Simulation summary

When C (carbon) (Fd$\bar{3}$m) is calculated with HSE06@PBE, the calculated E$_{gap}$ is 5.27 eV. Measurements on it find a band gap of 5.33 eV (diamond, indirect).
We ran Stillinger-Weber (force field) on CdZnSeS (Pm) and found that its ΔH$_{mix}$ relative to Zn$_2$SeS (Pmn21) and Cd$_2$SeS (Pmn21) is 11.74 meV/atom.
We ran DFT (PBEsol) on a neutral Si vacancy (site 4 of 8) in GeSi4 (R3m) (40-atom cell) and found that its mean outward displacement of first-shell atoms from the defect site is -0.358 angstrom and its largest host-atom relaxation distance is 0.780 angstrom.
When As$_{Se}$ (site 6 of 7) in Cd$_8$SSe$_7$ (Pm) (7.14% As-doped) is calculated with DFT-LDA, the lattice parameter a is 10.14 angstrom, the unit cell dimension b is 4.182 angstrom, the c is 10.11 angstrom, the average distance from the dopant site to its 4 nearest neighbors is 2.553 angstrom and the change in cell volume per atom is -0.211 %.
When the (010) AlSc$_3$N$_4$ surface (C2/m) (4.6 Å thick) is calculated with DFT (PBEsol), the average nearest-neighbor distance is 2.011 angstrom, the extent of the slab's atomic coordinates along the surface normal is 3.072 angstrom and the closest atom–atom distance is 1.853 angstrom.
When Sc$_2$CSe (R$\bar{3}$m) is calculated with DFT (PBEsol), the average DOS within approximately ±0.2 eV of the Fermi level is 0.091 states/eV per atom.
We ran DFT (PBEsol) on Ti$_{Nb}$ in wolframite indium niobate (1 out of 4) and found that its total spin magnetic moment of the cell is 1 μB and its maximum local spin moment is 0.120 μB.
We ran HSE06 hybrid DFT on Zn$_2$SSe (R3m) and found that its calculated minimum vertical band gap is 2.477 eV.